Calculated properties

| Formula | Space group | Functional | Atomic volume [A^3/atom] |
|---|---|---|---|
| HfPdAl intermetallic | P6_3/mmc | r2SCAN | 17 |